Computed values

At the DFT (PBEsol) level, a sheet of Pb2SSe shows a directional harmonic mean hole mass ⟨1/mh*⟩⁻¹ of 0.157 m_0. At the rev-vdW-DF2 level, CsPdO6I in P312 (remark: doubtful) shows a directional harmonic mean hole mass ⟨1/mh*⟩⁻¹ of 4.345 m_0. According to rVV10, SnZnS2 in Cm (remark: doubtful: it relaxed to a cell whose proportions differ from the given one's by over 8%) has a directional harmonic mean hole mass ⟨1/mh*⟩⁻¹ of 0.408 m_0, a GH of 17.30 GPa, a VRH Young's modulus of 43.68 GPa and a Poisson's ratio from the Hill-averaged bulk and shear moduli of 0.263. According to LDA+U, a two-dimensional structure of CuAsO2 in P-1 (1 layer) has a directional harmonic mean hole mass ⟨1/mh*⟩⁻¹ of 0.859 m_0. At the DFT (PBEsol) level, Ga3Al3Sb2PAs3 in Cm shows a directional harmonic mean hole mass ⟨1/mh*⟩⁻¹ of 0.157 m_0, a GH of 38.11 GPa, a VRH Young's modulus of 95.99 GPa, a highest Gamma-point phonon wavenumber of the calculated cell of 372.2 cm⁻¹, a ΔE_mix vs. R3m GaAlPAs and R3m GaAlSbAs of -0.516 meV atom⁻¹ and a Poisson's ratio from the Hill-averaged bulk and shear moduli of 0.259. At the rVV10 level, Al3B5N5P3 in Cm shows a directional harmonic mean hole mass ⟨1/mh*⟩⁻¹ of 0.510 m_0. According to DFT (PBEsol), Al6N5As in P31m (remark: doubtful) has a directional harmonic mean hole mass ⟨1/mh*⟩⁻¹ of 1.605 m_0. According to MGGAC, K2Mg2CuAgSe4 in P-1 has a directional harmonic mean hole mass ⟨1/mh*⟩⁻¹ of 0.922 m_0. At the HSE12s level, KCdBiCl6 in P312 (remark: doubtful) shows a directional harmonic mean hole mass ⟨1/mh*⟩⁻¹ of 5.362 m_0. According to DFT (PBEsol), CsHSe in P21/m has a directional harmonic mean hole mass ⟨1/mh*⟩⁻¹ of 0.852 m_0. At the BEEF-vdW level, Zn5SeTe4 in Cm shows a directional harmonic mean hole mass ⟨1/mh*⟩⁻¹ of 0.208 m_0. At the DFT (PBEsol) level, Na2LaSbS4 in P2/m shows a directional harmonic mean hole mass ⟨1/mh*⟩⁻¹ of 0.489 m_0, a GH of 25.19 GPa, a VRH Young's modulus of 63.29 GPa, a highest Gamma-point phonon wavenumber of the calculated cell of 264.1 cm⁻¹, a Poisson's ratio from the Hill-averaged bulk and shear moduli of 0.256 and a longitudinal wave velocity of the polycrystalline aggregate of 4.486 km/s.